| formula | symmetry | theory | ∂Eg/∂p [meV/GPa] | computed band gap volume deformation potential [eV] | computed direct-gap volume deformation potential aV [eV] | bulk modulus B [GPa] |
|---|---|---|---|---|---|---|
| Ca3ZnO4 | Pmn21 | r²SCAN | 17.5 | -1.66 | -4.00 | 94.7 |
| orthorhombic barium copper telluride (BaCu2Te2) | Fddd | r2SCAN+rVV10 | -21.0 | 1.10 | 1.10 | 52.4 |
| trigonal CdGaIO6 | P-31c | r²SCAN | 37.8 | -4.53 | -4.35 | 120 |
| cubic Ca8N4Se | F-43m | r²SCAN | 6.7 | -0.35 | -0.35 | 53.0 |